Computed values

Q: What does rev-vdW-DF2 give for the band of the N-H stretch of weakly hydrogen-bonded NH bonded to two Si (one mode per cell) at the reacting site after the step Ru(chd)(CO)3 → Ru(chd)(CO)2* + CO (chd = 1,3-cyclohexadiene) on NH2/NH-terminated β-Si3N4(0001) (6.0 NH2 nm⁻², 6.0 NH nm⁻²) (in-plane cell area of 1.5 nm²) (remark: such values missed their lab check in r2SCAN+rVV10; the product may have lower forms)?
A: The harmonic wavenumber is 3346 cm-1.

Task: estimate the PBEsol + non-self-consistent spin-orbit coupling on rescaled r2SCAN geometries result for a freestanding (010) thin film (t = 0.77 nm) of rhodium monosilicide (RhSi) in Pnma (number of atomic layers: 5, T: 300 K, transport axis: [001]) (remark: not checked against measurements; functionals differ widely on its moments).
Answer: ballistic-limit G/W 2.78 G₀/nm, ballistic conductance per unit cross-sectional area 0.280 ×10¹⁵ S/m², ratio of ballistic conductance per cross-sectional area to that of the bulk 1.19 and conductivity normalised by its bulk value at the same constant τ 0.723

Task: estimate the DD-PBE0 on HSE06 geometries result for substitutional fluorine on the oxygen site paired with substitutional niobium on the zirconium site (FO–NbZr) in m-zirconium(IV) oxide (charge +1, spin 1/2, on the O site with 3 Zr at a mean 2.09 Å, about C1 symmetry, nucleus: Zr with 7 O at 2.05 to 2.29 Å, 3.37 Å from the atom with the most spin) (remark: hardly checked against measurements for such a metal; the isotropic part lacks core polarization).
Answer: ⁹¹Zr dipolar hyperfine term T (A∥ = a_iso + 2T) -0.62 MHz

Q: What does HSE06 give for Ge on Ga's site with added H near the interface of SiO2 on the polar faces of GaN (3.2 Å from the SiO2/Ga-face GaN(0001) interface (interface 1), on the GaN side) (remark: one site in one model; not checked against measurements)?
A: The H binding energy at fixed charge state q = +1 (free-atom reference, positive = bound) is 0.73 eV, the H binding energy at fixed charge state q = 0 (free-atom reference, positive = bound) is 0.42 eV, the energy cost of removing the bound H as a free atom with the Fermi energy at the valence band edge Ev of GaN is 3.17 eV, the H removal energy referenced to the free atom at EF = (Ec + Ev)/2 of GaN (positive if bound) is 1.56 eV and the hydrogen binding energy referenced to the isolated atom in the n-type limit (Fermi energy at the CBM of GaN, positive if favorable) is 0.46 eV.

Q: What does ωB97X-D3(BJ) give for the gas-phase protolysis Ni(acac)2 + HI → Ni(acac)I + Hacac (Hacac: acetylacetone (enol), acac: acetylacetonate)?
A: The length of the newly formed Ni–I bond in the first product is 2.43 Å, the Mayer bond index for the Ni-I bond formed in the first product is 1.11, the first product's Hirshfeld charge on nickel is 0.36 e, the length of the newly formed H–O bond in the second product is 1.01 Å and the MBO(H–O) for the new bond in the second product is 0.86.

Q: What does HSE06 give for Ca-doped m-HfO2 (space group P21/c), 3.12 cat.% Ca, with 1.56% compensating and 1.56% uncompensated vacancies on the O sites (zero pressure, one Hf31CaO62 SQS) (remark: not checked against measurements)?
A: The average clamped static dielectric constant is 16.9, the ε∞ (mean) is 4.35, the lowest principal clamped static permittivity ε^S is 14.4, the intermediate principal value of the clamped static dielectric tensor is 17.5 and the ε_max^S (static, largest principal value) is 18.8.

Q: What does r2SCAN+rVV10 on rescaled r2SCAN geometries give for O trapped at a vacancy of C in NbC in Fm-3m (O next to 6 Nb) (remark: not checked against measurements)?
A: The vacancy trapping energy of interstitial oxygen neglecting zero-point energy (positive when trapping is favorable) is 4.65 eV and the zero-point-corrected vacancy binding energy E_bind of interstitial O (ZPE from r2SCAN, positive when binding is favorable) is 4.66 eV.

Q: What does HSE06 on r2SCAN geometries give for vacancy-mediated tungsten diffusion in molybdenum monocarbide (MoC) in P-6m2 (on the Mo sublattice, in a pair with one Mo vacancy) (remark: not checked against measurements; a hybrid on so coarse a k-mesh is unreliable in a metal; activation energies built on it missed their lab check)?
A: The migration barrier within the (001) plane is 3.41 eV and the highest saddle-point energy for solute jumps, relative to the most stable solute–vacancy pair is 3.41 eV.

Q: What does r2SCAN+rVV10 give for Ru(EtCp)2 adsorbed on bare anatase TiO2(101) (molecularly adsorbed at 0.52 per nm²) (remark: the gap nearly closes, so it's sensitive to the cell and method)?
A: The minimum H-Ti distance between adsorbate H and surface Ti is 2.40 Å and the largest change in ruthenium-carbon bond length on adsorption is -0.012 Å.

Q: What does r2SCAN + T-matrix and Boltzmann transport give for substitutional nitrogen on the oxygen site (NO) in wurtzite zinc monoxide in P6_3mc (defect charge +1, spin moment 2 μB, concentration 1·10²⁰ cm⁻³, neglecting scattering by free electrons and holes) (remark: this method missed its lab check on dopants that give free carriers; the defect's scattering is probably a little low; leaves out scattering by the defect's spin or reorientation; sensitive to a small gap between the defect's levels)?
A: The mean inverse phonon lifetime at 1.5 THz from defect-induced force-constant changes alone is 10 ns⁻¹, the mean inverse phonon lifetime at 2 THz from defect-induced force-constant changes alone is 40 ns⁻¹, the mean inverse phonon lifetime at 3 THz from defect-induced force-constant changes alone is 39 ns⁻¹ and the mean inverse phonon lifetime at 4 THz from defect-induced force-constant changes alone is 29 ns⁻¹.

Q: What does GGA-PBEsol give for NiSi2 in Fm-3m (fluorite-type structure, in shear on (001) along [110], other stresses relaxed) (remark: the same calculation in r2SCAN missed its lab check; in r2SCAN an instability sets in before the peak)?
A: The ideal shear strength (ISS) taken as the first peak in true stress is 17.4 GPa.

Q: What does rev-vdW-DF2 give for the MoF5 + SiH3 → MoF4 + SiH3F reaction with all species adsorbed on Si-terminated Mo5Si3(110) (remark: this method missed its lab check)?
A: The Ea relative to separately adsorbed reactants is 1.74 eV.

Q: What does r²SCAN give for an In atom (bonded to 6 O; 3.83 Å from the defect) at an O vacancy with one H 3.4 Å away (charge -1; as H on metal; the missing O was bonded to 1 In, 1 Ga and 2 Zn; the metals nearest to the vacant site are In at 1.4 Å, In at 2.1 Å, In at 2.1 Å, Zn at 3.0 Å and Ga at 3.4 Å) in amorphous In-Ga-Zn-O (In:Ga:Zn = 4:2:3) (remark: such values missed their lab check, which had only other elements; a learned potential made the glass; metals trap two of the electrons, and in HSE06 such forms are almost never as stable as charge +1)?
A: The ¹¹⁵In nuclear quadrupole coupling constant (C_Q) is -274 MHz and the EFG tensor asymmetry is 0.60.

Task: estimate the RPBE//r2SCAN+rVV10 result for the reaction Sn* + 4 F* + Zn(C2H5)2(g) → Sn vacancy + SnF3(C2H5)(g) + ZnF(C2H5)(g) at a top Sn atom (originally bonded to 6 F) on SnF4(001) (1.65 nm² cell) (remark: r2SCAN+rVV10 missed its lab check on which materials etch).
Answer: overall reaction energy per atom removed 0.46 eV

Task: estimate the optB88-vdW on rev-vdW-DF2 geometries result for an ordered monolayer of the carboxylic acid C3H6O2 (R-COOH → RCOO* + ½ H2, R = ethyl) on clean Au(111) single-crystal surface (2-molecule cell, 5.49 molecules/nm²) (remark: not checked against measurements; noisy by about 0.05 eV; without the herringbone reconstruction).
Answer: surface work function prior to functionalisation 5.49 eV

Q: What does GGA-PBEsol give for the band of the antisymmetric Ge-Si stretch of SiH bonded to two Ge and Si (mixed with the motion of the slab's own bonds; one mode per cell) at the reacting site after the step SiH2* → SiH* + H* (bridging neighbouring atoms of two dimers in one row (Ge and Ge)) on otherwise clean Si(001)-(2×1) surface (in-plane cell area of 2.4 nm²) (remark: the product may have lower forms)?
A: The ⟨d⟩ of the stretching bonds is 2.404 Å.

Q: What does rev-vdW-DF2 give for solid Ti(C11H19N2)3(C4H6N3) (C11H19N2 has SMILES CC(C)(C)c1cc(C(C)(C)C)[n-]n1, C4H6N3 has SMILES Cc1n[n-]c(C)n1) (molecular crystal, sp. gr. P21/c, Z_prim = 4, one ordered configuration of the disordered crystal)?
A: The ρ is 1.170 g/cm3 and the unique-axis length is 36.167 Å.

Q: What does PBEsol on rescaled r2SCAN geometries give for helium trapped by the nickel vacancy in trinickel silicide (Ni3Si) in Pm-3m (remark: not checked against measurements)?
A: The common logarithm of the vacancy content per matrix atom that puts half of the He in He–vacancy complexes at 100 °C is -39.7, the common logarithm of the vacancy content per matrix atom that puts half of the He in He–vacancy complexes at 400 °C is -21.9 and the common logarithm of the vacancy content per matrix atom that puts half of the He in He–vacancy complexes at 800 °C is -13.6.

Task: estimate the RPBE//rev-vdW-DF2 result for Si2H6* → SiH3SiH2* + H* on Ir(111) with 2.5 nm⁻² of preadsorbed N,N'-dimethylacetamidinate (1.61 nm² cell, Me-amd: N,N'-dimethylacetamidinate) (remark: the saddle is mainly another motion than the bond's breaking; further bonds break past the saddle).
Answer: Ea,app (from the gas-phase reactant) 1.04 eV

Q: What does HSE06 on r2SCAN geometries give for a Ga atom (bonded to 4 O; 3.05 Å from the defect) at interstitial H (charge -1; as H on metal; nearest metals Zn at 1.6 Å, Zn at 1.6 Å, Ga at 3.0 Å, Zn at 3.5 Å and Zn at 3.6 Å) in Ga-Zn-O in the amorphous phase (Ga:Zn at. ratio 1:2) (remark: such values missed their lab check; a learned potential made the glass; usually not the lowest form at this charge; includes a lasting rearrangement of the glass)?
A: The C_Q(⁷¹Ga) is -12.3 MHz.

Task: estimate the r²SCAN result for an O atom (bonded to 2 In and 2 Zn at 1.89 to 2.45 Å) in amorphous In-Zn oxide (In:Zn = 5:1) (defect-free, quenched sample 6) (remark: such values missed their lab check; a learned potential made the glass).
Answer: nuclear quadrupole coupling constant C_Q of ¹⁷O 3.31 MHz and EFG tensor asymmetry 0.11

Task: estimate the harmonic transition-state theory on r2SCAN+rVV10//rev-vdW-DF2 result for the reaction Si3H8* → SiH3SiH2SiH2* + H* on Si-terminated CoSi2(111) precovered with 6.3 CH2CHCH2 per nm² (in-plane cell area 1.12 nm²) (remark: the same calculation in rev-vdW-DF2 missed its lab check on clean surfaces' barriers; the surface itself rearranges; the layer rearranges into a higher form than its reference, and a lower one may exist; an adsorbed state may be short-lived; the barrier may be too high, as the path starts above the reactants' lowest state; the search may have missed a lower arrangement of the layer; a lower path may have been missed; only an estimate, as no saddle converged).
Answer: log10 of the backward rate constant in site⁻¹ s⁻¹ at 300 °C and unit coverages 8.6

Task: estimate the r²SCAN result for vacancy-mediated palladium diffusion in RuTi intermetallic in Pm-3m (on the Ti sublattice, in a pair with one Ti vacancy) (remark: not checked against measurements; an upper bound; activation energies built on it missed their lab check).
Answer: Em (3D) 2.56 eV and highest saddle-point energy for solute jumps, relative to the most stable solute–vacancy pair 2.46 eV

Task: estimate the HSE06 on r2SCAN geometries result for a Ga atom (bonded to 4 O at 1.83 to 1.87 Å) (the 3rd highest in coupling of 3 such) in Ga-Zn-O in the amorphous phase (Ga:Zn at. ratio 5:1) (defect-free quenched configuration #4) (remark: such values missed their lab check; a learned potential made the glass).
Answer: C_Q(⁷¹Ga) -17.7 MHz

Task: estimate the ωB97M-V/C-PCM//B3LYP-D4 result for the aqueous cleavage of the Si-O bond of SiF-O at a corner of the prism Si6O9, on the edge between its two triangles, whose other corners bear H (a cluster model of SiO2) by water (helped by H3PO4) (plus 3 explicit H2O, etchant conc. 1 M, proceeding associatively) (remark: this method missed its lab check).
Answer: G(reactant complex) − G(separated reactants) at 25 °C 31.3 kJ mol⁻¹, Gibbs free energy of the first transition state (Si-O bond formation) relative to the separated reactants at 25 °C 55.4 kJ mol⁻¹, free energy of intermediate 1 (adduct) at 25 °C with respect to the separated reactants 52.4 kJ mol⁻¹, ΔG of TS2 vs. separated reactants (H transfer, 25 °C) 65.9 kJ mol⁻¹, G(INT2, adduct) − G(separated reactants) at 25 °C 61.7 kJ mol⁻¹ and ΔG of TS3 vs. separated reactants (Si-O bond breaking, 2 H transfers, 25 °C) 71.3 kJ mol⁻¹

Task: estimate the HSE06 on r2SCAN+rVV10 geometries result for w-ZnO:Be with Be at 25% of cation sites ((0001) epitaxial film, biaxial strain of +1%, alloy modelled by one Zn36Be12O48 SQS, spatially uniform P reversal passing through hexagonal BN-like layers) (remark: not checked against measurements).
Answer: activation barrier for ferroelectric switching 208.8 meV per formula unit

Task: estimate the PBEsol + Kubo-Greenwood result for randomly distributed Zn_Cu substitutional defects in copper (Cu) in Fm-3m (c = 25.0/100 per lattice site, no phonons, direction-averaged).
Answer: ρ0 4.1 micro-ohm cm and ρ_res/c (c = defect concentration) 0.16 μΩ cm per % of sites

Q: What does DD-PBE0 on HSE06 geometries give for substitutional zinc on the aluminum site paired with a missing oxygen atom (ZnAl–VO) in alpha-aluminum(III) oxide in R-3c (charge 0, spin 1/2, about C1 symmetry, nucleus: Al with 5 O at 1.79 to 1.98 Å, 2.79 Å from the atom with the most spin) (remark: the isotropic part lacks core polarization)?
A: The ²⁷Al isotropic hyperfine coupling constant is 21.5 MHz and the axial part b of the aluminum-27 hyperfine interaction (A∥ = A_iso + 2b) is 4.96 MHz.

Task: estimate the r²SCAN result for an O atom (bonded to 1 Ga and 2 Zn; 3.34 Å from the defect) (the higher in coupling of 2 such) at an O vacancy (charge 0; the missing O was bonded to 1 Ga and 3 Zn; nearest metals Zn at 1.5 Å, Zn at 1.6 Å, Zn at 1.9 Å, Ga at 1.9 Å and Zn at 3.7 Å) in Ga-Zn-O in the amorphous phase (Ga:Zn at. ratio 1:1) (remark: such values missed their lab check; a learned potential made the glass).
Answer: nuclear quadrupole coupling constant C_Q of ¹⁷O 5.41 MHz and EFG tensor asymmetry 0.29

Q: What does r²SCAN give for interstitial F at the I2 stacking fault on (0001) in Ti in P63/mmc (remark: not checked against measurements; the reference site may not be converged; this method probably overstates the magnetism)?
A: The segregation energy at the lowest-energy site in the fault (negative = bound) is -0.174 eV.

Task: estimate the LAK on r2SCAN geometries result for an O atom (bonded to 1 Ga and 3 Zn; 2.55 Å from the defect) at an O vacancy with one H 2.1 Å away (charge -1; as H on metal; the missing O was bonded to 1 Ga and 3 Zn; the metals nearest to the vacant site are Ga at 1.5 Å, Zn at 1.7 Å, Zn at 1.8 Å, Zn at 2.0 Å and Zn at 3.3 Å) in amorphous In-Ga-Zn-O (In:Ga:Zn = 1:1:2) (remark: such values missed their lab check; a learned potential made the glass; it may ionize in a larger cell; metals trap two of the electrons, and in HSE06 such forms are almost never as stable as charge +1).
Answer: nuclear quadrupole coupling constant C_Q of ¹⁷O -2.69 MHz

Task: estimate the r2SCAN+rVV10 result for a 4-atom Nb cluster on monolayer 1T-PtSe2 (lowest flat-lying form) (remark: the flat form isn't level).
Answer: minimum Nb–Nb distance within the cluster 2.61 Å, minimum distance to surface Se atoms 2.48 Å, cluster net charge from Bader analysis 2.88 e, net Hirshfeld spin moment of the cluster 1.9 Bohr magnetons and adhesion energy relative to the free cluster frozen in its supported geometry (positive = bound) 7.43 eV